DFT results

Sc3AsTe2 (C2/m)
functional: r2SCAN+rVV10
K0: 75 GPa